DFT results

r²SCAN with HSE06 band edges run on Sr3WN4 (space group Pmn21), interstitial Sr (remark: further charges may be stable) finished: (2+/0) defect level above the top of the valence band = 2.37 eV, (2+/0) defect level below the bottom of the conduction band = 0.76 eV